Computed values

A pair made of the H interstitial and a Zr substitutional on Ga (H$_\text{i}$–Zr$_\text{Ga}$) in monoclinic gallium(III) oxide (charge 0, at a 6-fold site of Ga, Cs symmetry) was studied in r²SCAN, where its H–Ga separation averaged over 2 neighbours of the defect's hydrogen atom (80-site supercell, single-k-point sampling) equals 1.827 Å and its total spin magnetic moment equals 0 Bohr magnetons.